First-principles data

Within r²SCAN, Sc$_{2}$TeS$_{2}$ (Immm) is found to have a V/N of 25.2 Å^3/atom.

Within r²SCAN0, Ca26HgO27 (Fm-3m) is found to have a density of 3.77 g/cm3 and a formation energy ΔE$_{cp}$ relative to the most competing phases of 11 meV/atom.

Within r²SCAN+rVV10, the (113) face of HfNbB$_{2}$ (Amm2) is found to have a specific surface energy of 3.41 J/m².

Within r²SCAN, V$_{54}$Be (P4/mmm) (spin polarization neglected) is found to have a V/N of 13.2 Å^3/atom.